Calculated properties

CrIr2 in Cmcm, (001) surface, 6.4 Å film | HSE12 | density of states N(E) averaged over approximately E$_F$ ± 0.2 eV: 0.493 states/eV per atom